First-principles data

Task: estimate the EV93 result for a (100)-oriented film of Zn<sub>2</sub>In<sub>3</sub> (about 11 Å thick, with Al for the outermost In) (remark: doubtful).
Answer: density of states within about 0.2 eV of the Fermi level 0.472 states/eV per atom

Task: estimate the BLYP result for the rhombohedral Ta<sub>2</sub>W<sub>3</sub>Mo<sub>2</sub>(0001) surface (R-3m) (12.9 Å film).
Answer: density of states within about 0.2 eV of the Fermi level 0.859 states/eV per atom

Task: estimate the hybrid DFT (HSE06) result for the (11-20) surface of CoPt2Cu2 (R3m) (8.0 Å film).
Answer: density of states within about 0.2 eV of the Fermi level 0.287 states/eV per atom, spin polarisation near the Fermi level -14.58 % and largest spin moment on one atom 2.374 μB

Q: What does r²SCAN+SOC give for the cubic HfIrSn(110) surface (F-43m) (4.5 Å film)?
A: The density of states within about 0.2 eV of the Fermi level is 1.249 states/eV per atom.